Computed values

second transition state in the aqueous cleavage of the Ge-O bond of Ge(OH)3-OSiH3 (a cluster model of SiGe's oxide) by HF2⁻, 6 further explicit waters, etchant at 1 mol/L, associative path; at this point: Ge-O breaks and H transfer; ωB97M-V/SMD//B3LYP-D4; Ge-O Wiberg bond order (bond to the leaving group) 0.16; intrinsic atomic orbital charge on the central Ge 1.78 e; intrinsic atomic orbital charge on the leaving O -0.89 e